Calculations on a (1 1 2)-oriented surface of D022 Al3Nb (Al3Nb-terminated, with Al3Nb beneath) with DFT-r2SCAN yield a specific surface energy of 1.82 J m⁻².
With DFT-r2SCAN, we obtain for the (001) surface of SrCaCu(PO4)2 (space group P-1) (ending in Sr over 2 O) a specific surface energy of 0.70 J m⁻².
With DFT-r2SCAN, we obtain for a (0001)-oriented surface of Ir5La (space group P6/mmm) (terminated by a half-occupied layer of LaIr2, with 3 Ir beneath) a specific surface energy of 2.33 J m⁻².
With DFT-r2SCAN, we obtain for the (20-1) surface of SrZn2F6 (space group C2/m) (ending in F over Zn) a specific surface energy of 0.38 J m⁻².
With r2SCAN+rVV10, we obtain for a (0001)-oriented surface of Pt2Te3 (space group R-3m) (Te-terminated, with Pt, Te, Te and Pt beneath) a specific surface energy of 0.25 J m⁻².
Calculations on the (100) surface of Bi3In5S12 (space group C2/m) (ending in S over S and In) with DFT-r2SCAN yield a specific surface energy of 0.28 J m⁻².
With r2SCAN+rVV10, we obtain for a (10-10)-oriented surface of Mg2BaP2 (space group P-3m1) (terminated by a half-occupied layer of Ba, with MgP beneath) a specific surface energy of 0.96 J m⁻².
With DFT-r2SCAN, we obtain for a (1 0 0)-oriented surface of AlGaO3 (space group Pna2_1) (terminated by 3 O, with 2 O beneath) a specific surface energy of 2.05 J m⁻².
With DFT-r2SCAN, we obtain for a (10-14)-oriented surface of SnZnY (space group P6_3/mmc) (Zn-terminated, with Sn beneath) a specific surface energy of 1.04 J m⁻².
With DFT-r2SCAN, we obtain for a (1 0 1)-oriented surface of GaPtCa (space group Pnma) (Ca2Pt-terminated, with Ga beneath) a specific surface energy of 0.82 J m⁻².
Calculations on the (10-10) surface of ZnNiPdF6 (space group P-31c) (ending in half a plane of Pd2F4 over ZnNiF4) with r2SCAN+U yield a specific surface energy of 0.91 J m⁻².
With DFT-r2SCAN, we obtain for a (1 0 0)-oriented surface of PdCoP (space group P4/nmm) (terminated by a half-occupied layer of PdCoP, with PdCoP beneath) a specific surface energy of 1.77 J m⁻².
Calculations on the (110) surface of Cs2Ge2Se5 (space group C2/c) (ending in Se over Cs) with r2SCAN+rVV10 yield a specific surface energy of 0.24 J m⁻².
Calculations on a (0001)-oriented surface of rhombohedral CrBr3 (terminated by 3 Br, with 2 Cr beneath) with r2SCAN+U+rVV10 yield a specific surface energy of 0.12 J m⁻².
With r2SCAN+rVV10, we obtain for a (0 0 1)-oriented surface of C8H6Br2Cl2CuN4 (space group P2_1/c) (terminated by H (out of NH), with C, N (out of NH), H, C, C, Cl, NBr, C, CuH2, C, NBr, Cl, C, C, H, NH, C, C, NH and H beneath) a specific surface energy of 0.16 J m⁻².
With r2SCAN+rVV10, we obtain for the (001) surface of Ba4Bi2O (space group I4/mmm) (ending in Ba over Bi) a specific surface energy of 0.40 J m⁻².
With DFT-r2SCAN, we obtain for the (210) surface of Gd2GeO5 (space group Pnma) (ending in 3 O over 2 O) a specific surface energy of 0.80 J m⁻².
Calculations on a (1 0 0)-oriented surface of fluorite-type Ga2Au (terminated by a half-occupied layer of Au, with 2 Ga beneath) with DFT-r2SCAN yield a specific surface energy of 0.86 J m⁻².
Calculations on a (11-20)-oriented surface of ordered CdSe0.25S0.75 (space group R3m) (Cd4SeS3-terminated, with Cd4SeS3 beneath) with r2SCAN+rVV10 yield a specific surface energy of 0.54 J m⁻².
With DFT-r2SCAN, we obtain for a (1 1 0)-oriented surface of antiperovskite PtMn3N (space group Pm-3m) (terminated by a half-occupied layer of Mn, with MnPtN beneath) a specific surface energy of 1.67 J m⁻².
With DFT-r2SCAN, we obtain for a (1 1 0)-oriented surface of PdRhNb6 (space group Pm-3) (terminated by a half-occupied layer of Nb, with 2 Nb and RhPd beneath) a specific surface energy of 2.77 J m⁻².
With DFT-r2SCAN, we obtain for a (0 0 1)-oriented surface of Ag2SiS3 (space group P2_1/c) (terminated by a half-occupied layer of Ag, with 2 S, Ag, S, 2 Si, S, Ag, 2 S and 2 Ag beneath) a specific surface energy of 0.22 J m⁻².
With DFT-r2SCAN, we obtain for a (0 0 1)-oriented surface of Ga2ZnSiAs4 (space group I-42m) (terminated by a half-occupied layer of Ga, with 2 As beneath) a specific surface energy of 0.97 J m⁻².
With DFT-r2SCAN, we obtain for the (10-14) surface of geikielite (MgTiO3) (space group R-3) (ending in O over 2 O) a specific surface energy of 1.16 J m⁻².
With r2SCAN+rVV10, we obtain for a (0001)-oriented surface of CrGeTe3 (space group R-3) (terminated by 3 Te, with Ge beneath) a specific surface energy of 0.16 J m⁻².
Calculations on a (0 0 1)-oriented surface of AgMg2Sc2 (space group I4/mmm) (Mg-terminated, with Sc beneath) with DFT-r2SCAN yield a specific surface energy of 0.84 J m⁻².
Calculations on a (1 0 1)-oriented surface of Fe7Si (space group I4/mmm) (terminated by a half-occupied layer of Si, with Fe beneath) with DFT-r2SCAN yield a specific surface energy of 2.55 J m⁻².
Calculations on the (100) surface of FeCo2Ge2 (space group Pmma) (ending in half a plane of CoGe2 over FeCo) with DFT-r2SCAN yield a specific surface energy of 1.85 J m⁻².
With r2SCAN+rVV10, we obtain for a (0 0 1)-oriented surface of BiSrLi (space group Pnma) (Li-terminated, with Bi beneath) a specific surface energy of 0.73 J m⁻².
With r2SCAN+U, we obtain for a (1 1 0)-oriented surface of gamma-Ni2SiO4 (terminated by a half-occupied layer of NiO2, with NiSiO2 beneath) a specific surface energy of 2.24 J m⁻².
Calculations on a (1 0 -1)-oriented surface of mullite-type Al8O18B4 (terminated by 4 O, with Al, a half-occupied layer of Al2O2B4 and O beneath) with DFT-r2SCAN yield a specific surface energy of 1.13 J m⁻².
With DFT-r2SCAN, we obtain for a (0 0 1)-oriented surface of Zr2Sr3O7 (space group I4/mmm) (O-terminated, with Sr beneath) a specific surface energy of 0.91 J m⁻².